Simulation summary

When the (1 0 0) facet of InGaNSb (Pmn21) (7.6 Å slab) is calculated with r²SCAN, the γ_surf is 0.33 J m⁻².
When the (1 1 0) facet of ScZrRuIr (F-43m) (11.4 Å slab) is calculated with OFR2 (remark: doubtful: it includes the strain energy of another functional's geometry), the γ_surf is 2.18 J m⁻².
We ran r²SCAN on the (0 1 0) facet of CoPt3Ni2 (Cmmm) (5.7 Å slab) (remark: doubtful: it includes the strain energy of another functional's geometry) and found that its γ_surf is 2.22 J m⁻².
When the (110) surface of La3AuS6 (P-1) (10.7 Å film) is calculated with HISS+SOC (remark: doubtful: it includes the strain energy of another functional's geometry), the γ_surf is 0.61 J m⁻².
When the (10-11) surface of Ti7Ni6 (R-3m) (8.2 Å film) is calculated with GGA-PBEsol, the γ_surf is 2.56 J m⁻².
When the (11-20) facet of BeCdZnTe3 (P3m1) (6.4 Å slab) is calculated with PET-MAD-S 1.6 (machine-learned potential), the γ_surf is 0.30 J m⁻².
We ran HISS on the (100) surface of RaFAt (P4/nmm) (9.6 Å film) (remark: doubtful: it includes the strain energy of another functional's geometry) and found that its γ_surf is 0.32 J m⁻².
When the (11-20) surface of HgZn3S4 (P3m1) (9.6 Å film) is calculated with r2SCAN+rVV10 (remark: doubtful: it includes the strain energy of another functional's geometry), the γ_surf is 0.50 J m⁻².
We ran vdW-DF-cx on the (11-20) facet of Hf3ZrC2N2 (R3m) (8.1 Å slab) (remark: doubtful: it includes the strain energy of another functional's geometry) and found that its γ_surf is 3.63 J m⁻².
We ran r2SCAN+D3(BJ)-ATM on the (1 1 0) facet of VAgAl2 (P4/mmm) (5.8 Å slab) (remark: doubtful) and found that its γ_surf is 1.69 J m⁻².
When the (110) surface of KSrRhH6 (F-43m) (5.4 Å film) is calculated with rev-vdW-DF2 (remark: doubtful: it includes the strain energy of another functional's geometry), the γ_surf is 0.46 J m⁻².
When the (1 1 0) facet of BaScZn2 (P4/mmm) (10.0 Å slab) is calculated with optB88-vdW (remark: doubtful: it includes the strain energy of another functional's geometry), the γ_surf is 0.93 J m⁻².
We ran r2SCAN+SOC on the (1 0 0) facet of YPtAg2 (I4/mmm) (4.0 Å slab) and found that its γ_surf is 1.33 J m⁻².
We ran r²SCAN on the (010) surface of InGaN2 (Pmc21) (11.6 Å film) and found that its γ_surf is 1.59 J m⁻².
We ran GGA-PBEsol on the (1 0 0) facet of PrIr2Ge2 (P4/nmm) (4.2 Å slab) and found that its γ_surf is 1.44 J m⁻².
We ran r2SCAN+SOC on the (0 0 1) facet of Rh8Ni (I4/mmm) (3.8 Å slab) (remark: doubtful: it includes the strain energy of another functional's geometry) and found that its γ_surf is 2.59 J m⁻².
We ran EAM (force field) on the (1 1 0) facet of WMo9 (P4/mmm) (4.4 Å slab) and found that its γ_surf is 2.19 J m⁻².
We ran HSE on the (11-20) facet of KPtF6 (R-3m) (3.8 Å slab) (remark: doubtful: it includes the strain energy of another functional's geometry) and found that its γ_surf is 0.04 J m⁻².
When the (001) surface of La2PdAl2 (C2/m) (9.2 Å film) is calculated with HSE (remark: doubtful: it includes the strain energy of another functional's geometry), the γ_surf is 1.02 J m⁻².
We ran BEEF-vdW on the (11-20) facet of SrCaAu2Zn2 (P-3m1) (9.0 Å slab) (remark: doubtful: it includes the strain energy of another functional's geometry) and found that its γ_surf is 0.74 J m⁻².
We ran r2SCAN+SOC on the (001) surface of Hf4TiN5 (I4/m) (4.5 Å film) (remark: doubtful: it includes the strain energy of another functional's geometry) and found that its γ_surf is 1.64 J m⁻².
When the (11-20) facet of LaAuCu2 (R3m) (6.4 Å slab) is calculated with GGA-PBEsol, the γ_surf is 1.18 J m⁻².
When the (1 1 0) facet of AgCuAl3 (I4mm) (4.0 Å slab) is calculated with r2SCAN+D4, the γ_surf is 1.39 J m⁻².
When the (1 0 0) facet of Pd2Al (Pnma) (10.8 Å slab) is calculated with WC (remark: doubtful: it includes the strain energy of another functional's geometry), the γ_surf is 1.94 J m⁻².
We ran HISS on the (0 1 0) facet of K2MgH3F (Immm) (10.1 Å slab) (remark: doubtful: it includes the strain energy of another functional's geometry) and found that its γ_surf is 0.40 J m⁻².
When the (1 1 0) facet of VRh (P4/mmm) (3.8 Å slab) is calculated with HISS (remark: doubtful: it includes the strain energy of another functional's geometry), the γ_surf is 2.71 J m⁻².
When the (1 0 0) facet of In3Ga2Sn2 (C2/m) (10.2 Å slab) is calculated with r2SCAN+SOC, the γ_surf is 0.43 J m⁻².
We ran EAM (force field) on the (110) surface of Pt3Ni7 (Pmm2) (8.4 Å film) and found that its γ_surf is 2.05 J m⁻².
When the (1 1 0) facet of TaIr (P4/mmm) (4.0 Å slab) is calculated with r2SCAN+SOC, the γ_surf is 3.01 J m⁻².
We ran GGA-PBEsol on the (1 0 0) facet of AuSn5Sb4 (I4/mmm) (8.5 Å slab) and found that its γ_surf is 0.42 J m⁻².
When the (1 1 0) facet of Li2CdGe (Fm-3m) (9.0 Å slab) is calculated with GGA-PBEsol, the γ_surf is 0.54 J m⁻².
When the (0 1 0) facet of Sn2Te5 (C2/m) (10.7 Å slab) is calculated with r²SCAN, the γ_surf is 0.29 J m⁻².